DFT results

- intermetallic LaY (space group P63/mmc, no. 194): r2SCAN mass per unit volume 5.35 g cm⁻³, DOS at the Fermi level 1.08 per eV per atom